Calculated properties

At the r²SCAN level, GeSiO₄ (#109) (ε_biax = -1.5% in the (001) plane) (remark: without LO-TO splitting) shows a maximum zone-center phonon frequency (no LO-TO splitting) of 946 cm⁻¹.